DFT results

According to transition-state theory on r2SCAN+rVV10, the reaction [C4H7O2]* + Hf(NMe2)4 → NMe2* + [C4H7O2]Hf(NMe2)3* (Hf(NMe2)4 = tetrakis(dimethylamido)hafnium) at a full inhibitor layer of butanoic acid (bound by nPrCOOH → C4H7O2* + ½ H2; 6.1 per nm²) on bare copper(111) (1.48 nm² periodic slab, gas held at 10 Pa) (remark: not checked against measurements; a surface atom is drawn up, over an unknown barrier; from a constrained structure, not a true saddle; with estimated vibrations) has an Arrhenius activation energy Ea with the adsorbed state as initial state, T = 250 °C of 3.75 eV, a log10(A / s⁻¹) for the reaction from the adsorbed state at 250 °C of 9.9, a decadic logarithm of the rate coefficient in s⁻¹ for reaction out of the adsorbed state at 250 °C of -26.2 and a log10 of the fraction of impinging molecules that react at 250 °C of -40.6.
According to transition-state theory on rev-vdW-DF2//r2SCAN+rVV10, the reaction O-H* + Hf(NMe2)4 → O-Hf(NMe2)3* + HNMe2 (Hf(NMe2)4 = tetrakis(dimethylamido)hafnium) at a full inhibitor layer of FC6H4NH2 (bound by FC6H4NH2 + OH* → C6H5NF* + H2O; 3.3 per nm²), less one molecule per cell, on amorphous HfO₂ with 6.7 OH/nm² (1.19 nm² periodic slab, gas held at 10 Pa) (remark: not checked against measurements; one patch of a glass that a learned potential made; with estimated vibrations) has an Arrhenius activation energy Ea with the adsorbed state as initial state, T = 250 °C of 0.62 eV, a decadic logarithm of the rate coefficient in s⁻¹ for reaction out of the adsorbed state at 250 °C of 3.2, a decadic logarithm of the reverse reaction rate constant, k in s⁻¹, at 250 °C of 7.2 and a log10 of the fraction of impinging molecules that react at 250 °C of -8.2.
At the transition-state theory on optB88-vdW//r2SCAN+rVV10 level, the reaction Si(NCO)4 → Si(NCO)3* + NCO* at a full inhibitor layer of butanethiol (bound by BuSH → C4H9S* + ½ H2; 5.9 per nm²), less one molecule per cell, on bare molybdenum(110) (1.54 nm² periodic slab, gas held at 10 Pa) (remark: not checked against measurements; from a constrained structure, not a true saddle; the inhibitors move aside, over an unknown barrier; the top may be a constrained point on the way into the layer; with estimated vibrations) shows an Arrhenius activation energy Ea with the adsorbed state as initial state, T = 250 °C of 1.28 eV, a decadic logarithm of the rate coefficient in s⁻¹ for reaction out of the adsorbed state at 250 °C of -0.2, a decadic logarithm of the reverse reaction rate constant, k in s⁻¹, at 250 °C of 1.6 and a base-10 logarithm of the per-site forward rate in s⁻¹ at 250 °C, assuming no reverse reaction of -7.9.
At the transition-state theory on HSE06-D3(BJ)//r2SCAN+rVV10 level, the reaction O-H* + TiI4 → O-TiI3* + HI at a full inhibitor layer of (dimethylamino)trimethylsilane (bound by SiMe3(NMe2) + H* → SiC3H9* + C2H7N; 2.8 per nm²) on amorphous SiO₂ with 4.1 OH/nm² (1.45 nm² periodic slab, gas held at 10 Pa) (remark: not checked against measurements; one patch of a glass that a learned potential made; the slab has a lower form; with estimated vibrations) shows an Arrhenius activation energy Ea with the adsorbed state as initial state, T = 400 °C of 2.21 eV, a decadic logarithm of the rate coefficient in s⁻¹ for reaction out of the adsorbed state at 400 °C of -4.9, a decadic logarithm of the reverse reaction rate constant, k in s⁻¹, at 400 °C of 7.0 and a log10 of the fraction of impinging molecules that react at 400 °C of -18.1.
According to transition-state theory on r2SCAN+rVV10, the reaction ZnEt2 → ZnEt* + Et* (ZnEt2 = diethylzinc) at a full inhibitor layer of aniline (bound by aniline → C6H6N* + ½ H2; 4.5 per nm²), less one molecule per cell, on bare TiN(100) slab (1.78 nm² periodic slab, gas held at 10 Pa) (remark: not checked against measurements; its electronic state is in doubt; with estimated vibrations) has an Arrhenius activation energy Ea with the adsorbed state as initial state, T = 250 °C of 0.63 eV, a log10(A / s⁻¹) for the reaction from the adsorbed state at 250 °C of 13.3, a decadic logarithm of the rate coefficient in s⁻¹ for reaction out of the adsorbed state at 250 °C of 7.2 and a base-10 logarithm of the per-site forward rate in s⁻¹ at 250 °C, assuming no reverse reaction of 3.2.
According to transition-state theory on rev-vdW-DF2//r2SCAN+rVV10, the reaction O-[C6H11]* + Hf(NMe2)4 → O-Hf(NMe2)3* + [C6H11]NMe2* (Hf(NMe2)4 = tetrakis(dimethylamido)hafnium) at a full inhibitor layer of 3-hexyne (bound by hexyne + H* → C6H11*; 2.8 per nm²) on wurtzite CoO(0001) with 5.7 bridging OH per nm² (a model of cobalt's native oxide) (1.40 nm² cell, gas at 10 Pa) (remark: not checked against measurements; from a constrained structure, not a true saddle; other bonds change too; this method nearly closes the oxide's gap; with estimated vibrations) has an Arrhenius activation energy Ea with the adsorbed state as initial state, T = 250 °C of 3.90 eV, a decadic logarithm of the rate coefficient in s⁻¹ for reaction out of the adsorbed state at 250 °C of -27.7 and a log10 of the fraction of impinging molecules that react at 250 °C of -43.1.
At the transition-state theory on HSE06-D3(BJ)//r2SCAN+rVV10 level, the reaction Ru(tmm)(CO)3 → Ru(tmm)(CO)2* + CO (Ru(tmm)(CO)3 = tricarbonyl(trimethylenemethane)ruthenium) at a full inhibitor layer of (dimethylamino)trimethylsilane (bound by SiMe3(NMe2) + H* → SiC3H9* + C2H7N; 3.4 per nm²) on 2×1 reconstruction of Si(100) with one OH and one H coadsorbed on each dimer and OH at the same end of every dimer in a row (1.18 nm² periodic slab, gas held at 10 Pa) (remark: not checked against measurements; a surface atom is drawn up, over an unknown barrier; from a constrained structure, not a true saddle; its electronic state is in doubt; other bonds change too; with estimated vibrations) shows an Arrhenius activation energy Ea with the adsorbed state as initial state, T = 250 °C of 6.06 eV, a decadic logarithm of the rate coefficient in s⁻¹ for reaction out of the adsorbed state at 250 °C of -45.1 and a log10 of the fraction of impinging molecules that react at 250 °C of -59.7.
At the transition-state theory on r2SCAN+rVV10 level, the reaction C3H8ClSi* + H2O → SiMe3Cl + OH* at a full inhibitor layer of chlorotrimethylsilane (bound by SiMe3Cl → SiC3H8Cl* + ½ H2; 2.5 per nm²) on bare ruthenium(0001) (1.57 nm² periodic slab, gas held at 10 Pa) (remark: this method missed its lab check on layers' densities and losses; a barrierless path may exist; a higher saddle may lie on the way; includes a rearrangement of the surface; other bonds change too; some of the layer's molecules broke further as it was packed) shows an Arrhenius activation energy Ea with the adsorbed state as initial state, T = 250 °C of 0.27 eV, a log10(A / s⁻¹) for the reaction from the adsorbed state at 250 °C of 12.6 and a decadic logarithm of the rate coefficient in s⁻¹ for reaction out of the adsorbed state at 250 °C of 9.9.
At the transition-state theory on r2SCAN+rVV10 level, the reaction Mo(PhEt)2 → Mo(PhEt)* + PhEt (Mo(PhEt)2 = bis(ethylbenzene)molybdenum) on amorphous Si3N4 with 4.3 F and 4.3 NH per nm² (1.16 nm² cell, gas at 10 Pa) (remark: this method missed its lab check on sticking probabilities; a lower path may exist; an upper limit; crowded by its periodic images; from a constrained structure, not a true saddle; its edge-sharing tetrahedra may be unusually reactive; one patch of a glass that a learned potential made; the slab has a lower form; with estimated vibrations) shows an Arrhenius activation energy Ea with the adsorbed state as initial state, T = 250 °C of 2.01 eV, a log10(A / s⁻¹) for the reaction from the adsorbed state at 250 °C of 11.1 and a decadic logarithm of the rate coefficient in s⁻¹ for reaction out of the adsorbed state at 250 °C of -8.3.
According to transition-state theory on ωB97M-V//r2SCAN+rVV10, the reaction O-H* + HfCl4 → O-HfCl3* + HCl at a full inhibitor layer of (dimethylamino)trimethylsilane (bound by SiMe3(NMe2) + H* → SiC3H9* + C2H7N; 3.3 per nm²), less one molecule per cell, on Si-OH/Ge-H-terminated Si₀.₅Ge₀.₅(100), every dimer having OH on its Si and H on its Ge, on alternate sides of the row (1.22 nm² periodic slab, gas held at 10 Pa) (remark: not checked against measurements; one random arrangement of the alloy; with estimated vibrations) has an Arrhenius activation energy Ea with the adsorbed state as initial state, T = 250 °C of 0.97 eV, a decadic logarithm of the rate coefficient in s⁻¹ for reaction out of the adsorbed state at 250 °C of 3.8, a decadic logarithm of the reverse reaction rate constant, k in s⁻¹, at 250 °C of 10.1 and a log10 of the fraction of impinging molecules that react at 250 °C of -1.3.
According to transition-state theory on rev-vdW-DF2//r2SCAN+rVV10, the reaction [C6H5O]* + HfCl4 → Cl* + [C6H5O]HfCl3* at a full inhibitor layer of phenol (bound by phenol → C6H5O* + ½ H2; 2.7 per nm²) on bare tungsten(110) (1.48 nm² periodic slab, gas held at 10 Pa) (remark: not checked against measurements; from a constrained structure, not a true saddle; the top may be a constrained point on the way into the layer; with estimated vibrations) has an Arrhenius activation energy Ea with the adsorbed state as initial state, T = 250 °C of 0.22 eV, a decadic logarithm of the rate coefficient in s⁻¹ for reaction out of the adsorbed state at 250 °C of 11.2, a decadic logarithm of the reverse reaction rate constant, k in s⁻¹, at 250 °C of 5.3 and a base-10 logarithm of the per-site forward rate in s⁻¹ at 250 °C, assuming no reverse reaction of 2.8.
According to transition-state theory on HSE06-D3(BJ)//r2SCAN+rVV10, the reaction Ru(tmm)(CO)3 → Ru(tmm)(CO)2* + CO (Ru(tmm)(CO)3 = tricarbonyl(trimethylenemethane)ruthenium) at a full inhibitor layer of aniline (bound by aniline → C6H6N* + H*; 2.7 per nm²), less one molecule per cell, on unpassivated a-Al₂O₃ slab without adsorbates (1.11 nm² periodic slab, gas held at 10 Pa) (remark: not checked against measurements; an unconfirmed saddle; one patch of a glass that a learned potential made; with estimated vibrations) has an Arrhenius activation energy Ea with the adsorbed state as initial state, T = 250 °C of 2.06 eV, a decadic logarithm of the rate coefficient in s⁻¹ for reaction out of the adsorbed state at 250 °C of -5.7, a decadic logarithm of the reverse reaction rate constant, k in s⁻¹, at 250 °C of 11.6 and a log10 of the fraction of impinging molecules that react at 250 °C of -13.9.